Calculated properties

CH3CHOH adsorbed on Mo(110) precovered with 1.1 PhMe per nm², in-plane cell area 1.75 nm² / rev-vdW-DF2 / d(C_ads–Mo_surf), shortest: 2.26 angstrom / d(H_ads–Mo_surf), shortest: 2.09 angstrom / d(O_ads–Mo_surf), shortest: 2.28 angstrom / largest C-H bond length inside the adsorbate: 1.14 angstrom / C-C bond length of the adsorbed species: 1.53 angstrom / d(C–O) in the adsorbate: 1.51 angstrom